α-BiBr; r2SCAN+rVV10; ΔEf: -0.53 eV atom⁻¹
Sr2La2MgRu3O12 (P2_1/c); r²SCAN; ΔEf: -2.45 eV atom⁻¹
Sr2Pt7AlP3 (I-4m2); r²SCAN; ΔEf: -0.97 eV atom⁻¹
ZrIr2Cu (P4/mmm); r²SCAN; ΔEf: -0.59 eV atom⁻¹
SrPdCu2Ga4 (R-3m); r²SCAN; ΔEf: -0.36 eV atom⁻¹
Ra4GdIr3O12 (R-3m); r²SCAN; ΔEf: -2.17 eV atom⁻¹
Ba3Pd6Al2 (Im-3m); r²SCAN; ΔEf: -0.61 eV atom⁻¹
Sr2Ga (C2/m); r2SCAN+rVV10; ΔEf: -0.34 eV atom⁻¹
Mn4Ni15Al (P4/mmm); r²SCAN; ΔEf: -0.24 eV atom⁻¹
CsAu(NH3) (C2/c); r²SCAN; ΔEf: -0.35 eV atom⁻¹
Pt8Ag (I4/mmm); r²SCAN; ΔEf: 0.02 eV atom⁻¹
HfOsAs (P-62m); r²SCAN; ΔEf: -0.62 eV atom⁻¹
C6H7Cl2N (P21/c); r2SCAN+rVV10; ΔEf: -0.19 eV atom⁻¹
LaY2HfN4 (P2/m); r²SCAN; ΔEf: -1.77 eV atom⁻¹
TeS2 (C2); r2SCAN+rVV10; ΔEf: 0.05 eV atom⁻¹
Cs2RbTaTe4 (I-42m); r2SCAN+rVV10; ΔEf: -0.96 eV atom⁻¹
Ba2Zn2Al3 (C2/m); r²SCAN; ΔEf: -0.23 eV atom⁻¹
MgAg2Ga3 (Pmc21); r²SCAN; ΔEf: 0.01 eV atom⁻¹
Li4BiMnO6 (C2); r2SCAN+U; ΔEf: -1.87 eV atom⁻¹
WMo2Al8 (C2/m); r²SCAN; ΔEf: -0.31 eV atom⁻¹
CuAg2 (I4/mmm); r²SCAN; ΔEf: 0.06 eV atom⁻¹
SrPd9Ga3 (C2/m); r²SCAN; ΔEf: -0.56 eV atom⁻¹
Na2MgSn (P63/mmc); r²SCAN; ΔEf: -0.28 eV atom⁻¹
Hf2Zr3Fe2 (C2/m); r²SCAN; ΔEf: 0.00 eV atom⁻¹